DFT-r2SCAN predicts that CeCuSi (P6₃/mmc) has a bulk modulus of 79 GPa.
r2SCAN+U predicts that CaLaCe₂Al₃SiO₁₂ (C2/c) (remark: the magnetic order is undecided) has a net magnetic moment of 0.10 μB per atom.
DFT-r2SCAN predicts that Ca₂Cu₂Al (Immm) has a density of 3.70 g/cm³, an energy above competing phases of 0 meV/atom, a cohesive energy of 3.34 eV/atom and a states at Fermi level of 0.41 per eV per atom.
r2SCAN+rVV10 gives SrLa₃Sb₂ (P4/nmm) a volume of 33.5 Å³ per atom.
DFT-r2SCAN predicts that vaterite-type dysprosium borate (C2/c) (remark: 4f moments left out) has a net magnetic moment of 0.00 μB per atom.
DFT-r2SCAN predicts that BeTiN2 (P3m1) has a formation energy of -1.43 eV per atom.
DFT-HSE06 gives Ag₂BeSnTe₄ (I-42m) a theoretical least direct gap of 0.31 eV.
DFT-r2SCAN predicts that the (10-12) surface of MgTa5N6 (P63/mmc) (remark: perhaps lowered by a distortion) has a surface energy of 2.61 J/m².